crystal; case; functional; remark; result
fluorinated anatase TiO2(101), with 5.2 terminal F and 5.2 bridging F per nm², after adsorbing 3.4 HF per nm²; 1.16 nm² cell; r2SCAN+rVV10; "a rebuilt layer, which a real surface needn't reach; from a provisional projection"; "initial average ICOHP of the back bonds to fluorine and oxygen left intact by the modification, for surface titanium that binds 1 of the introduced fluorine atoms -4.16 eV; ⟨ICOHP⟩ after modification (intact back bonds to F and O, surface Ti with 1 added F) -4.42 eV"
rearranged fluorinated wurtzite ZnO(10-10) with surface F, after 0.7 O/nm² are each replaced by 2 F; 1.34 nm² surface cell; r2SCAN+rVV10; from a provisional projection; initial average ICOHP of the back bonds to fluorine and oxygen left intact by the modification, for surface zinc that binds 1 of the introduced fluorine atoms -1.83 eV